Q: What does r2SCAN meta-GGA give for AlSn₃Cu₂ intermetallic (Fmm2) (ε = -3.6% along [010], all other strain components zero)?
A: The density of states within about 0.2 eV of the Fermi level is 0.322 states/eV per atom, the energy relative to the unstrained cell is 11.16 meV/atom and the uniaxial stress, positive in tension is -5.452 GPa.

Task: estimate the WC result for LaHg₃Al intermetallic (I4mm) (under biaxial strain of -0.5% in the (001) plane).
Answer: density of states within about 0.2 eV of the Fermi level 0.431 states/eV per atom